r2SCAN on HSE06 geometries run on alpha-Al2O3 (R-3c), pair made of a silicon-for-aluminum substitution and a carbon-for-aluminum substitution, charge -1, spin 1/2, about C1 symmetry, nucleus: Al with 6 O at 1.81 to 2.07 Å, 2.82 Å from the atom with the most spin (remark: the isotropic part lacks core polarization) finished: ²⁷Al Fermi contact coupling A_iso = 21.0 MHz, ²⁷Al anisotropic hyperfine constant b (A∥ = a + 2b) = 1.71 MHz
r2SCAN with HSE06 band edges run on InAl3As4 (P-43m), Bi on In's site, an ordered alloy, in the growth that favours it most, with chemical potentials relative to the elements of -0.05 eV for Bi and -0.78 eV for In (remark: not checked against measurements) finished: defect formation energy ΔHD,q (q = +2, EF = EV) = -0.05 eV, defect formation energy ΔHD,q (q = +1, EF = EV) = 0.43 eV, defect formation energy ΔHD,q (q = 0, EF = EV) = 1.44 eV, defect formation energy ΔHD,q (q = -1, EF = EV) = 3.75 eV, defect formation energy ΔHD,q (q = -2, EF = EV) = 6.17 eV, defect formation energy with EF halfway between the VBM and CBM = 1.44 eV
r²SCAN run on (Sc, V)-codoped t-HfO2 (P42/nmc) with dopants on 6.25% and 6.25% of cation sites, respectively, stress-free, one quasi-random Hf28Sc2V2O64 cell (remark: the same calculation in r2SCAN+rVV10 missed its lab check; the tetragonal cell is distorted, and is tetragonal only on average; the cell is held, and may deform if free) finished: mean static relative permittivity at constant strain = 62.9, smallest principal component of the clamped static dielectric tensor = 21.5, intermediate principal clamped static permittivity ε^S = 44.0, maximum principal static dielectric constant, strain-clamped = 123.2
rev-vdW-DF2//r2SCAN+rVV10 run on α-quartz SiO2(10-10) with 7.6 vicinal silanols per nm², after replacing 7.6 OH per nm² by Cl, removal of one surface atom as SiCl4(g), 1.31 nm² cell (remark: not checked against measurements; an upper bound) finished: E_rem, lowest value among the sites found, any ligands sourced from the surface = 3.72 eV
r2SCAN ΔSCF run on diamond cubic Si, pair made of an interstitial sodium atom and a substitutional platinum impurity, charge +1, atom: Na with 9 Si at 2.50 to 2.79 Å and 1 Pt at 2.68 Å, part of the defect (remark: such values missed their lab check, which had only other elements; the ground state's spin is unsure; one k-point can split like atoms by about 0.3 eV) finished: Na 1s core-level shift with respect to the sodium interstitial in the +1 charge state = -0.36 eV, initial-state component of the Na 1s XPS chemical shift, referenced to the sodium interstitial in the +1 charge state = -0.30 eV, final-state component of the Na 1s CLS (vs. Na_i with q = +1) = -0.06 eV
HSE06 on r2SCAN geometries run on MgZnO2, Pmc2₁ phase, with 3.12% of O replaced by F (1.3 × 10^21 cm^-3), ordered alloy, periodic array of neutral dopants, site beside 2 Mg and 2 Zn, at the undoped r2SCAN lattice, site symmetry m, no spin-orbit coupling (remark: not checked against measurements) finished: calculated band gap Eg of the undoped host = 3.844 eV
RPBE + harmonic transition-state theory on rescaled rev-vdW-DF2 geometries and vibrations run on inward hopping of O atoms at the NiSi(010) surface with Ni/Si termination, axes b < a < c, the most weakly bound atom of an adsorbed layer of 10.4 O atoms/nm² (6 per cell), with the others left on the surface, from its most stable site on the surface to that up to 2.15 Å deep (remark: not checked against measurements; a whole plane shifted sideways, so it may depend on the slab's size) finished: decadic logarithm of the 200 °C rate coefficient in s⁻¹ = -13.4, decadic logarithm of the 300 °C rate coefficient in s⁻¹ = -8.8, decadic logarithm of the 400 °C rate coefficient in s⁻¹ = -5.5
r²SCAN run on sinoite (Si2N2O), interstitial antimony (Sb_i) diffusion, path: the lowest for long-range travel along one line, charge -1 (remark: a rival form or path lies close; not checked against measurements) finished: ΔP_min, lowest principal value of the transition-state elastic dipole tensor less the orientational average of the ground-state one (P > 0 for expansion) = -2.9 eV, intermediate principal value of the saddle-point elastic dipole tensor relative to the orientation-averaged ground state (positive = expansive) = 4.1 eV, maximum eigenvalue of the elastic dipole difference P_saddle − ⟨Pgs⟩, with ⟨ ⟩ the average over orientations (positive = expansive) = 18.4 eV
r2SCAN+rVV10 run on parallel bilayer GaSe sliding from the AbbA BccB to the AbbA CaaC configuration, at -2% biaxial strain, sites lettered from the bottom, anions in capitals (remark: not checked against measurements) finished: unit-cell parameter frozen at the single-layer value for the imposed strain = 3.676 angstrom, change in the potential step ΔV = V(vacuum above) − V(vacuum below) = 34.7 mV, switchable 2D polarisation (half the magnitude of the change in vertical dipole per unit area) = 0.154 pC/m, binding energy between the layers = 15.10 meV/Å^2, sliding activation barrier Ea = 12.21 meV per unit cell, energy barrier per unit area for interlayer sliding = 1.043 meV/Å^2
transition-state theory on RPBE//r2SCAN+rVV10 run on AlF3/α-AlF3(01-12) with one AlF3 unit added, ligand transfer F* + GeCl4 → Cl* + GeFCl3, which hands Cl to the added Al atom (originally bonded to 5 F), 1.92 nm² cell (remark: r2SCAN+rVV10 missed its lab check on barriers; a higher saddle may lie on the way; a lower path may exist; the barrier may be largely the molecule's release from another site) finished: log10 of the pseudo-first-order rate constant in s⁻¹ per free site, from the gas at 1 Torr and 150 °C = -12.8, log10 of the pseudo-first-order rate constant in s⁻¹ per free site, from the gas at 1 Torr and 250 °C = -10.0, log10 of the pseudo-first-order rate constant in s⁻¹ per free site, from the gas at 1 Torr and 350 °C = -8.0
HSE06 (relaxed in HSE06) run on one N atom replacing one O atom in amorphous Ga-Zn oxide (Ga:Zn atomic ratio 5:1), mean over sites, Fermi level at the conduction band minimum, against ½N2 and ½O2 (remark: a learned potential made the glass; not checked against measurements, and a related check on crystals missed) finished: defect formation energy, q = +1 = 6.23 eV, defect formation energy, q = 0 = 4.64 eV, defect formation energy, q = -1 = 3.07 eV
HSE06 ΔSCF run on non-crystalline HfO2 layer over a non-crystalline InGa3Zn2O8 underlayer, Ga atom (bonded to 3 O at 1.83 to 1.84 Å and 1 N at 1.87 Å; bonded to the added N; 6.8 Å into the amorphous InGa3Zn2O8 from the interface) at N on O's site with added H (charge 0; 4.9 Å into the amorphous InGa3Zn2O8 from the interface) in a stack (remark: atoms' shifts narrowly missed their lab check; one small model of the interface; includes a wider rearrangement of the stack) finished: EB − ⟨EB⟩ for Ga 2p (average taken inside the amorphous InGa3Zn2O8 without the defect) = -0.72 eV
HSE run on monoclinic HfO2, pair made of an interstitial lithium atom and a lutetium-for-hafnium substitution, charge +1, spin 1/2, about C1 symmetry, nucleus: Lu with 7 O at 2.18 to 2.31 Å and 1 Li at 2.60 Å, part of the defect, 2.31 Å from the atom with the most spin (remark: the isotropic part lacks core polarization) finished: smallest in absolute value of the three ¹⁷⁵Lu principal hyperfine couplings = -27.3 MHz, principal ¹⁷⁵Lu hyperfine value (middle in size) = -28.4 MHz, principal ¹⁷⁵Lu hyperfine value (largest in size) = -29.1 MHz
PBEsol on HSE06 geometries run on 2H-AlN, pair made of a calcium-for-aluminum substitution and a calcium-for-aluminum substitution, charge -1, spin 1/2, about Cs symmetry finished: total spin population on the Al atoms = 0.01 electrons, total spin population on the Ca atoms = 0.05 electrons, total spin population on the N atoms = 0.94 electrons
harmonic transition-state theory on RPBE//rev-vdW-DF2 run on dissociation of adsorbed (CH3)3CNH2 into adsorbed CH3C(CH2)(CH3)NH2 and H on Ir(111) with 1.9 preadsorbed Cp ligands per nm², 1.61 nm² cell (remark: the layer has a lower arrangement that the search missed; may be too fast, as any rise to the separated fragments isn't counted) finished: log10 of the forward rate constant in s⁻¹ at 200 °C = 0.5, log10 of the forward rate constant in s⁻¹ at 300 °C = 2.6, log10 of the forward rate constant in s⁻¹ at 400 °C = 4.0
r²SCAN run on amorphous In-Ga-Zn-O (In:Ga:Zn = 2:3:1), Zn atom (bonded to 4 O; 3.28 Å from the defect) at an O vacancy holding one H (charge +1; as H on metal; the missing O was bonded to 2 Ga and 1 Zn; nearest metals Ga at 1.7 Å, Ga at 1.7 Å, Zn at 2.6 Å, Ga at 3.5 Å and Zn at 3.5 Å) (remark: such values missed their lab check; a learned potential made the glass; includes a lasting rearrangement of the glass) finished: nuclear quadrupole coupling constant C_Q of ⁶⁷Zn = 14.4 MHz, quadrupolar asymmetry parameter ηQ = 0.77
r²SCAN run on monoclinic ZrO2, selenium-for-oxygen substitution, on the O site with 3 Zr neighbours at a mean 2.09 Å, net spin 0 μB at charge 0 and 1 μB at charge -1 (remark: one charge would lose its carrier to a band; such energies were too low in their lab check) finished: optical ionization energy (vertical) for electron detrapping from charge -1 = 0.53 eV
ωB97X-D3(BJ) run on homogeneous gas reaction in which CoCl2 oxidatively adds CH3OH to afford CoH(CH3O)Cl2 (remark: a species has a lower, rearranged form; a species is a high-lying doublet, not what would really form) finished: O–H distance in the product (broken bond) = 2.35 angstrom, Mayer's bond order for the ruptured oxygen-hydrogen bond in the reaction product = 0.03, distance between the newly bonded Co and O atoms in the product = 1.69 angstrom, Co–O Mayer bond order in the product (new bond) = 1.09, distance between the newly bonded Co and H atoms in the product = 1.40 angstrom, Co–H Mayer bond order in the product (new bond) = 0.83
HISS run on a Si vacancy with added 3 H near the interface of pseudomorphic Si0.75Ge0.25 on Si(001), 3.4 Å into the Si0.75Ge0.25 from interface 1 (remark: one site in one model; not checked against measurements) finished: −ΔE for the capture of 3 free H atoms, with q = +1 before and after capture = 9.55 eV, Eb(3 H), free-atom reference, positive if bound, EF at EV(Si0.75Ge0.25) = 9.55 eV, energy to remove 3 H atoms to the free-atom limit, Fermi level at the bottom of the Si0.75Ge0.25 conduction band = 8.58 eV
HISS run on near-interfacial As vacancy in the HfO2/GaAs(001) heterostructure (Ga-terminated substrate), 1.8 Å into the GaAs from interface 1, the upper cation-terminated (001) face of GaAs against HfO2, at a site bonded to 4 Ga (remark: one site in one model; one charge is only metastable; the defect moves or rebonds away from this site; not converged with the cell's size; the same calculation in HSE06 missed its lab check) finished: defect transition level (-3/-4) above EV of GaAs = 2.76 eV
r2SCAN with a full core hole run on a-GaZnO (Ga:Zn = 2:1), O atom (of a hydroxyl; neighbours Ga at 1.89 Å (which has 4 O), Ga at 2.14 Å (5 O); H at 0.979 Å; 0.98 Å from the defect) at interstitial H (charge +1; as a hydroxyl; nearest metals Ga at 2.3 Å, Ga at 2.6 Å, Ga at 2.7 Å, Ga at 3.1 Å and Ga at 3.3 Å) (remark: such values missed their lab check; a learned potential made the glass; includes a lasting rearrangement of the glass) finished: ΔE_onset (O K-edge XAS, relative to the same atom without the defect) = 1.08 eV, O K-edge XAS centroid shift vs. the same atom in the defect-free structure = 0.70 eV
r2SCAN + Kubo-Greenwood on PBEsol geometries run on ScAl (Pm-3m), site-exchange disorder, long-range order parameter 0.00, where 1 is ordered and 0 random, begun with parallel moments, atoms at rest, averaged over directions, two spin channels in parallel (remark: not checked against measurements; spin mixing could raise it; the lattice partly rebuilt itself on relaxing; a cell changed shape, which a film might not allow; this functional tends to overestimate metals' moments; relaxed without spin) finished: electrical resistivity in the T → 0 limit = 181 μΩ-cm
HSE06 ΔSCF on r2SCAN+rVV10 geometries run on fluorinated bixbyite In2O3(111), with 3.4 bridging F per nm², C atom (in C5H7O2; bonded to 3 H and C; one of 2 alike) of reacted acetylacetone (enol) (split into C5H7O2 (on In) and H (on O)), coverage 0.56 per nm² (remark: its lab check passed, but had no case like this; other products may be lower) finished: binding energy Eb of the carbon 1s level with respect to the vacuum level of the surface without adsorbates (calibrated to one measured line) = 290.27 eV
ωB97M-V/SMD//B3LYP-D4 run on second transition state in the aqueous oxidation of the Si-Si bond of Si(OH)2-Si on an edge of a ten-atom cage cut from silicon and capped with H, as on a (100) face (a cluster model of silicon) by H2SO5, 3 further explicit waters, etchant at 1 mol/L, its parts already together, multistep oxidation; at this point: Si-O forms, Si-Si breaks, O-O breaks and 2 H transfers finished: Wiberg bond index (WBI) for the Si-Si bond to the departing group = 0.74, IAO-derived charge of the silicon center = 1.13 e, q_IAO(leaving Si) = 0.03 e